GGA-PBEsol predicts that MnFe₃Co₃Pt (space group P4mm) (-2% biaxial strain in the (001) plane) (remark: not the ground state; doubtful) has a spin-orbit-induced magnetic anisotropy energy (positive for an easy axis) of 0.553 meV per atom and a volumetric magnetocrystalline anisotropy Kmc (positive for easy axis, negative for easy plane) of 7.775 MJ/m³.
GGA-PBEsol predicts that Ca₂Co₃Au (space group R3̄m) (remark: doubtful) has a spin-orbit-induced magnetic anisotropy energy (positive for an easy axis) of 0.111 meV per atom and a volumetric magnetocrystalline anisotropy Kmc (positive for easy axis, negative for easy plane) of 1.100 MJ/m³.
LDA gives TiMn₂Fe₅ (space group I4/mmm) (at 2.5 GPa) (remark: doubtful) a spin-orbit-induced magnetic anisotropy energy (positive for an easy axis) of 0.023 meV per atom, a volumetric magnetocrystalline anisotropy Kmc (positive for easy axis, negative for easy plane) of 0.353 MJ/m³ and an atomic orbital magnetic moment (most magnetic element) of 0.028 μB.
GGA-PBEsol gives Sc3CoIn2 (space group P4/mmm) (at 15 GPa) (remark: doubtful: differences from other cells or methods may come from unequal k-meshes, smearings or other settings) a spin-orbit-induced magnetic anisotropy energy (positive for an easy axis) of 0.001 meV per atom and a volumetric magnetocrystalline anisotropy Kmc (positive for easy axis, negative for easy plane) of 0.006 MJ/m³.
LDA gives TiMnIrPt (space group Pmmm) (remark: doubtful) a spin-orbit-induced magnetic anisotropy energy (positive for an easy axis) of -0.038 meV per atom and a volumetric magnetocrystalline anisotropy Kmc (positive for easy axis, negative for easy plane) of -0.460 MJ/m³.
GGA-PBEsol gives Co₂FeNi₃ (space group P4/mmm) (remark: doubtful) a spin-orbit-induced magnetic anisotropy energy (positive for an easy axis) of 0.042 meV per atom and a volumetric magnetocrystalline anisotropy Kmc (positive for easy axis, negative for easy plane) of 0.647 MJ/m³.
GGA-PBEsol predicts that FePd₆Mn (space group P4/mmm) (remark: doubtful) has a spin-orbit-induced magnetic anisotropy energy (positive for an easy axis) of 0.012 meV per atom and a volumetric magnetocrystalline anisotropy Kmc (positive for easy axis, negative for easy plane) of 0.140 MJ/m³.
In the lab, FePt3 (chemically disordered, Fm-3m) shows a magnetic anisotropy constant of 0.006 MJ/m³ (film, uniaxial Ku, disordered by ion irradiation). LDA predicts that L12 FePt₃ (space group Pm3̄m) (+1.6% biaxial strain in the (001) plane, other dimensions held) (remark: not the ground state; doubtful) has a spin-orbit-induced magnetic anisotropy energy (positive for an easy axis) of -0.130 meV per atom and a volumetric magnetocrystalline anisotropy Kmc (positive for easy axis, negative for easy plane) of -1.444 MJ/m³.
GGA-PBEsol gives Pt5NiAs (space group P4/mmm) (remark: doubtful) a spin-orbit-induced magnetic anisotropy energy (positive for an easy axis) of -0.390 meV per atom and a volumetric magnetocrystalline anisotropy Kmc (positive for easy axis, negative for easy plane) of -4.109 MJ/m³.
LDA predicts that Co2PtPd (space group Pmmm) has a spin-orbit-induced magnetic anisotropy energy (positive for an easy axis) of 0.379 meV per atom, a volumetric magnetocrystalline anisotropy Kmc (positive for easy axis, negative for easy plane) of 4.873 MJ/m³, an atomic orbital magnetic moment (most magnetic element) of 0.079 μB, a polycrystalline Poisson's ratio ν (Hill average) of 0.291, a longitudinal wave speed cL in a polycrystal of 5.488 km s⁻¹ and an aggregate shear-wave velocity VS of 2.981 km s⁻¹.
GGA-PBEsol gives Mn2Ir4TlAl (space group P4/mmm) (remark: not the ground state; doubtful) a spin-orbit-induced magnetic anisotropy energy (positive for an easy axis) of 0.260 meV per atom and a volumetric magnetocrystalline anisotropy Kmc (positive for easy axis, negative for easy plane) of 2.891 MJ/m³.
LDA predicts that PdNi₂ (space group P3̄m1) (remark: doubtful) has a spin-orbit-induced magnetic anisotropy energy (positive for an easy axis) of 0.097 meV per atom and a volumetric magnetocrystalline anisotropy Kmc (positive for easy axis, negative for easy plane) of 1.298 MJ/m³.